{"compound": "free-standing HfO2 slab (parent phase: polar orthorhombic Pca21, orientation: (001), cation layers: 12)", "system": "polarization along c, 1 F⁻ adsorbed on the positive surface and 1 O replaced by F on the negative surface per 26 Å² cell", "method": "r2SCAN+rVV10", "remark": "not checked against measurements", "mean Bader charge of the cations in cation layer 7 from the face the polarization points toward [e]": 2.66, "mean Bader charge of the cations in cation layer 8 from the face the polarization points toward [e]": 2.66, "mean Bader charge of the cations in cation layer 9 from the face the polarization points toward [e]": 2.66, "mean Bader charge of the cations in cation layer 10 from the face the polarization points toward [e]": 2.66, "mean Bader charge of the cations in cation layer 11 from the face the polarization points toward [e]": 2.66, "mean Bader charge of the cations in cation layer 12 from the face the polarization points toward [e]": 2.64}
{"compound": "(0001)-cut slab of B4 (wurtzite, P63mc) GaN with 10 cationic layers and vacuum on both sides", "system": "2×2 supercell, 3 OH⁻ adsorbed on the positive surface and as many H⁺ on the negative surface per 35 Å² cell", "method": "r2SCAN+rVV10", "remark": "not checked against measurements", "mean Bader charge of the cations in cation layer 7 from the face the polarization points toward [e]": 1.62, "mean Bader charge of the cations in cation layer 8 from the face the polarization points toward [e]": 1.62, "mean Bader charge of the cations in cation layer 9 from the face the polarization points toward [e]": 1.62, "mean Bader charge of the cations in cation layer 10 from the face the polarization points toward [e]": 1.63}
{"compound": "free-standing Hf0.5Zr0.5O2 slab (parent phase: polar orthorhombic Pca21, orientation: (101), cation layers: 8)", "system": "polar c axis, alternating Hf and Zr planes, under +3% biaxial strain, clean surfaces", "method": "r2SCAN+rVV10", "remark": "not checked against measurements; it may have no barrier to the lower form; only metastable", "mean Bader charge of the cations in cation layer 7 from the face the polarization points toward [e]": 2.64, "mean Bader charge of the cations in cation layer 8 from the face the polarization points toward [e]": 2.58}
{"compound": "free-standing θ-Al2O3(001) slab (C2/m) with 7 cation layers", "system": "clean slab, indexed to a 11.8 × 2.9 × 5.6 Å bulk cell", "method": "r2SCAN+rVV10", "remark": "not checked against measurements", "mean Bader charge of the cations in cation layer 7 from the higher-vacuum-level face [e]": 2.48}
{"compound": "a free-standing (111) film of 8 cation layers cut from polar orthorhombic (Pca21) ZrO2", "system": "polar axis c, with 4 H2O taken up on each face per 46 Å² cell", "method": "r2SCAN+rVV10", "remark": "not checked against measurements", "mean Bader charge of the cations in cation layer 7 from the face the polarization points toward [e]": 2.68, "mean Bader charge of the cations in cation layer 8 from the face the polarization points toward [e]": 2.69}
{"compound": "a free-standing (210) film of 16 cation layers cut from rock salt (Fm-3m) MgO", "system": "bare", "method": "r2SCAN+rVV10", "remark": "not checked against measurements", "mean Bader charge of the cations in cation layer 7, counted inward from the surface and averaged over the two faces [e]": 1.67, "mean Bader charge of the cations in cation layer 8, counted inward from the surface and averaged over the two faces [e]": 1.67}